DFT results

Q: What does r2SCAN give for Pd3Cu2Au4 (C2/m)?
A: The Re εr at 633 nm wavelength is -7.9 and the ε2 at 633 nm is 16.

Q: What does r²SCAN+rVV10 give for RbTlSnI4 (I4mm, no. 107)?
A: The heat of formation is -0.85 eV atom⁻¹.

Q: What does r²SCAN + spin-orbit coupling give for ordered Na0.5Li0.5Br0.5Cl0.5 (P63mc, no. 186)?
A: The band gap Eg including spin-orbit coupling (r2SCAN) is 5.61 eV.

Task: estimate the r2SCAN result for Ni3Ge (Pmmn, no. 59).
Answer: ρλ product along the least favorable axis 12.8 ×10⁻¹⁶ Ω m²

Q: What does r²SCAN+rVV10 give for Cu2PdTe6 (P-31m, no. 162)?
A: The 11 component of the elastic stiffness tensor in Voigt notation is 120 GPa, the 12 component of the elastic stiffness tensor in Voigt notation is 45.2 GPa, the 13 component of the elastic stiffness tensor in Voigt notation is 54.9 GPa, the 33 component of the elastic stiffness tensor in Voigt notation is 101 GPa, the 44 component of the elastic stiffness tensor in Voigt notation is 20.9 GPa and the 15 component of the elastic stiffness tensor in Voigt notation is 10.5 GPa.

Q: What does r2SCAN give for Ta5W (Cmmm, no. 65)?
A: The absorptive part of the interband relative permittivity at 3 eV is 17 and the absorptive part of the interband relative permittivity at 5 eV is 15.

Task: estimate the r²SCAN+rVV10 result for C6H10N2S2 (C2/c).
Answer: principal EFG component Vzz at the N site -6.27 ×10²¹ V/m², η of the EFG at N 0.05, N quadrupolar coupling constant CQ (absolute value) 3.10 MHz, highest nuclear quadrupole resonance frequency of nitrogen 2.36 MHz, principal EFG component Vzz at the S site -20.8 ×10²¹ V/m² and η of the EFG at S 0.84

Task: estimate the r2SCAN result for MnTi5Se10 (P-1, no. 2).
Answer: 45 component of the elastic stiffness tensor in Voigt notation -0.8 GPa, 46 component of the elastic stiffness tensor in Voigt notation -1.8 GPa and 56 component of the elastic stiffness tensor in Voigt notation 11.0 GPa

Q: What does r2SCAN give for LiSrLaS3 (Pnma, no. 62)?
A: The electronic band gap at the r2SCAN level without SOC is 2.32 eV.

Task: estimate the r²SCAN+rVV10 result for C2H7CeO8S (P-1, no. 2).
Answer: local magnetic moment on Ce 0.95 Bohr magnetons

Task: estimate the r2SCAN result for Ca3Au2Ga (P4/mmm).
Answer: 3d-projected local density of states at the Fermi level per eV per calcium atom 0.51, 5d-projected local density of states at the Fermi level per eV per gold atom 0.051, 4s-projected local density of states at the Fermi level per eV per gallium atom 0.047 and 4p-projected local density of states at the Fermi level per eV per gallium atom 0.84

Q: What does r2SCAN give for SmB3O6 (C2/c)?
A: The mean Sm Bader volume is 14.5 Å3, the mean B Bader volume is 1.4 Å3 and the mean O Bader volume is 13.4 Å3.

Task: estimate the r²SCAN+rVV10 result for RbAtBr2 (R-3m, no. 166).
Answer: E_above_hull 63 meV atom⁻¹, ρ 3.60 g/cm3 and ΔEf with SOC -1.039 eV atom⁻¹

Task: estimate the r2SCAN result for Sr4Mg3Ag2 (C2/m).
Answer: 46 component of the elastic stiffness tensor in Voigt notation -4.2 GPa

Task: estimate the r2SCAN result for Nb4Ru5Pt (C2/m, no. 12).
Answer: B0 256 GPa

Q: What does r2SCAN give for CaPdGe (Pnma, no. 62)?
A: The visible transmittance T_vis at a film thickness of 10 nm is 50 %, the hyperbolic window width is 0.00 eV and the average imaginary part of the interband relative permittivity (800–2500 nm) is 31.

Q: What does r2SCAN give for TlInO3 (R-3, no. 148)?
A: The effective mass of electrons is 0.12 m0.

Q: What does r2SCAN give for TmCu4Ag (F-43m, no. 216) (remark: metallic, and in good metals electrons carry most of the heat)?
A: The ratio of bulk modulus to shear modulus is 2.77, the longitudinal sound velocity vL is 4.26 km/s, the transverse sound velocity is 2.10 km/s, the average elastic wave velocity vm is 2.36 km/s, the Debye temperature θD is 288 K and the κph,min is 0.79 W/mK.

Q: What does r²SCAN+rVV10 give for PbGa2Br8 (C2/m, no. 12)?
A: The 46 component of the elastic stiffness tensor in Voigt notation is -1.4 GPa.

Task: estimate the r²SCAN+rVV10 result for Ba2UNpS6 (P21/c, no. 14).
Answer: size of the spin moment per uranium atom with spin-orbit interaction included 1.29 Bohr magnetons, size of the spin moment per neptunium atom with spin-orbit interaction included 3.27 Bohr magnetons and net spin magnetic moment including spin–orbit interaction 4.77 μB per formula unit

Q: What does r²SCAN+rVV10 give for Pt2SnO6 (C2/m, no. 12)?
A: The heat of formation is -0.98 eV atom⁻¹.

Q: What does r²SCAN+rVV10 give for ordered La3BiTe0.5Se1.5 (C2/m, no. 12)?
A: The heat of formation is -1.87 eV atom⁻¹.

Q: What does r2SCAN give for Ti2Ni9Zn (P4/mmm, no. 123)?
A: The principal EFG component Vzz at the Ti site is 0.12 ×10²¹ V/m², the η of the EFG at Ti is 0.00, the Ti quadrupolar coupling constant CQ (absolute value) is 0.713 MHz, the highest nuclear quadrupole resonance frequency of titanium is 0.153 MHz, the principal EFG component Vzz at the Zn site is 0.19 ×10²¹ V/m² and the η of the EFG at Zn is 0.00.

Task: estimate the r²SCAN+rVV10 result for Sb (Im-3m).
Answer: ħω_p 11.67 eV, rms Fermi velocity ⟨v_F²⟩^(1/2) 15.3 ×10⁵ m/s and ρλ 5.59 ×10⁻¹⁶ Ω m²

Task: estimate the r2SCAN result for La4NiAu3 (Pmm2, no. 25).
Answer: La 5d orbital occupancy per atom 2.2, band center ε_5d − EF of occupied La states -2.06 eV, La 4f orbital occupancy per atom 0.2, band center ε_4f − EF of occupied La states -1.96 eV, Ni 3d orbital occupancy per atom 8.9 and band center ε_3d − EF of occupied Ni states -1.64 eV

Task: estimate the r2SCAN result for Y3RhIrPtZn3 (P-6).
Answer: shortest Rh–Zn distance 2.61 Å, shortest Ir–Zn distance 2.74 Å, shortest Pt–Zn distance 2.77 Å and shortest Y–Ir distance 2.88 Å

Task: estimate the r2SCAN result for CaZr2Rh3 (P4/mmm, no. 123).
Answer: unscreened free-electron (Drude) plasma energy 4.28 eV, minimum principal-axis bare plasma energy ħω_p,min 3.82 eV, lowest plasmon energy 11.11 eV, localised surface plasmon Q factor (−ε1/ε2) for 633 nm light 0.04, solar absorptance of an opaque sample 44 % and visible transmittance T_vis at a film thickness of 10 nm 39 %

Q: What does r2SCAN give for MgPdAg (P63/mmc)?
A: The heat of formation is -0.40 eV atom⁻¹.

Q: What does r²SCAN+rVV10 give for Li(NH3)Cl (Cmc21, no. 36)?
A: The shortest N–H distance is 1.02 Å, the shortest Li–N distance is 2.02 Å and the shortest Li–Cl distance is 2.39 Å.

Q: What does r²SCAN+rVV10 give for C20H10F10 (P-1, no. 2)?
A: The hole effective mass at 10° from the b axis is 0.98 m0 and the effective mass of holes at 11° to the ab-plane normal is 5.6 m0.

Task: estimate the r2SCAN result for Tl2SnF6 (P-3m1, no. 164).
Answer: mean Tl Bader volume 27.2 Å3, mean Sn Bader volume 9.2 Å3 and mean F Bader volume 14.7 Å3

Task: estimate the r2SCAN result for Ca4CdF10 (R-3m, no. 166).
Answer: E_above_hull 1 meV atom⁻¹, cohesion energy 5.11 eV atom⁻¹ and ρ 3.84 g/cm3